When Cs2TlBr5 (Pnma) is calculated with HSE, the calculated E$_{gap}$ is 2.1 eV. We ran r²SCAN on RuCrLa<sub>2</sub>O<sub>6</sub> (No. 14) and found that its atomic volume is 12 Å³/atom. We ran r²SCAN on Lu$_{27}$In$_7$ZrN$_{35}$ (R3, No. 146) and found that its crystallographic density D$_x$ is 11.05 g cm⁻³ and its E$_{compound}$ − E$_{competing}$ phases is 41 meV/atom. When NbW$_2$C$_3$ (P$\bar{6}$2m, No. 189) is calculated with r²SCAN, the rigidity modulus is 223 GPa and the Young's modulus of elasticity is 553 GPa. We ran r2SCAN+rVV10 on PtRuP$_8$F$_{24}$(100) surface (Amm2, No. 38) (remark: perhaps lowered by a distortion) and found that its surface energy per unit area is 0.1 J m-2. We ran r²SCAN on KSc$_4$B$_6$O$_2$ (P$\bar{3}$m1, No. 164) and found that its percentage of total facet area from the dominant form in the equilibrium morphology is 75 % and its elongation of the equilibrium crystal habit is 1. When Mg$_3$RuI$_8$ (P$\bar{3}$m1, No. 164) is calculated with HSE06+D3, the calculated E$_{gap}$ is 2.9 eV. When AlTi$_6$O$_3$ (P6$_3$/mmc, No. 194) is calculated with r²SCAN, the atomic volume is 12 Å³/atom.